1. Tl4ZrTe4 in C2/m, (110) surface, 12.1 Å film: HSE06 E$_{vac}$ − E$_{CBM}$ 3.48 eV
2. CsCu5Se3 in Pmma, (100) surface, 9.9 Å film: r2SCAN E$_{vac}$ − E$_{CBM}$ 3.78 eV
3. AgBSe2 in I-42d, (110) surface, 8.0 Å film: r²SCAN+D3(BJ)-ATM E$_{vac}$ − E$_{CBM}$ 3.64 eV
4. AlB2PAs2 in Imm2, (100) surface, 7.0 Å film: HSE12s E$_{vac}$ − E$_{CBM}$ 4.69 eV
5. lanthanum oxide bromide, thin (101)-oriented layer, roughly 14 Å in thickness, outermost La sites occupied by Bi: HSE06 E$_{vac}$ − E$_{CBM}$ 2.73 eV
6. Hf$_2$TiSiC$_4$ in P3m1, No. 156, (11$\bar{2}$0) facet, film thickness 5.1 Å: vdW-DF3-opt1 E$_{vac}$ − E$_{CBM}$ 3.11 eV
7. MgHg$_2$Te$_3$ in Imm2, No. 44, (100) facet, film thickness 9.2 Å: LAK E$_{vac}$ − E$_{CBM}$ 3.89 eV
8. lanthanum cobaltate in Pnma, No. 62, (001) facet, film thickness 10.8 Å: HSE06 (remark: doubtful) E$_{vac}$ − E$_{CBM}$ 5.57 eV
9. RuPSe in P2$_1$/c, No. 14, (010) facet, film thickness 11.8 Å: r2SCAN E$_{vac}$ − E$_{CBM}$ 4.75 eV
10. Ga$_3$AlP$_3$Sb in R3m, No. 160, (11$\bar{2}$0) facet, film thickness 9.9 Å: HSE06 E$_{vac}$ − E$_{CBM}$ 4.14 eV
11. (0 1 0)-oriented Cu2ZnGeS2Se2 surface in Pmn2_1, 13.2 Å film: WC E$_{vac}$ − E$_{CBM}$ 4.44 eV
12. Ba$_3$NF$_3$ in P2$_1$/m, No. 11, (010) facet, film thickness 4.0 Å: HSE06 E$_{vac}$ − E$_{CBM}$ 1.04 eV
13. RbCaSb, thin (100)-oriented layer, roughly 11 Å in thickness, outermost Ca sites occupied by Sr: r2SCAN E$_{vac}$ − E$_{CBM}$ 1.81 eV
14. alpha-quartz silicon(IV) oxide, (0001) facet, film thickness 9.1 Å: HSE06@PBE E$_{vac}$ − E$_{CBM}$ 4.01 eV; vs lab value: SiO2 (phase not stated): electron affinity = 0.9 eV
15. BaTlSb in P6$_3$mc, No. 186, (11$\bar{2}$0) facet, film thickness 9.7 Å: PBEsol E$_{vac}$ − E$_{CBM}$ 2.74 eV
16. CsClF$_6$ in R$\bar{3}$, No. 148, (11$\bar{2}$0) facet, film thickness 11.8 Å: LDA E$_{vac}$ − E$_{CBM}$ 5.29 eV